DFT results

Crystal	Space group	Case	Theory	Remark	Mean distance to the nearest neighbour [Å]	Distance between the film's outermost nuclei [Å]	Shortest distance between two atoms [Å]
Cu₂Ge₃O₈	C2/m	(100) surface, film thickness 9.6 Å	HSE06	not the ground state	1.869	7.685	1.824
GaPtGe	F-43m	(110) surface, film thickness 6.3 Å	r²SCAN	-	2.542	4.287	2.507
VMoTa₄C₆	C2/m	(110) surface, film thickness 8.8 Å	r²SCAN	-	2.036	7.973	1.905
AlNaPo₂	I4/mcm	(101) surface, film thickness 10.7 Å	PBEsol	-	2.841	9.237	2.570
Sc5SiS5	C2/m	(100) surface, 5.5 Å film	r²SCAN	-	2.558	3.989	2.475
MgPd2Cu	Fm-3m	(110) surface, 10.7 Å film	r²SCAN	-	2.605	8.904	2.575
Ir3CuZn4	I4/mmm	(100) surface, 8.4 Å film	r²SCAN	-	2.556	6.871	2.527
Co₇Nb₂	C2/m	(001) surface, film thickness 17.5 Å	PBEsol	-	2.376	15.71	2.257